tetragonal Y₂Ge₂O₇ / a learned potential, harmonic, on a structure that the potential relaxed and DFT didn't / frequency of the softest zone-centre optic mode with a machine-learning interatomic potential (negative when imaginary) 67 1/cm / highest Γ-point phonon frequency without LO-TO splitting (machine-learning potential) 918 1/cm / minimum phonon frequency over cell-doubling q-points with a machine-learned interatomic potential (negative values denote imaginary frequencies) 39 1/cm / largest imaginary phonon frequency from a machine-learning potential (given as negative, 0 if none) 0 1/cm / highest phonon frequency from a machine-learned interatomic potential 935 1/cm / first moment of the normalised phonon DOS from a machine-learned potential 391 1/cm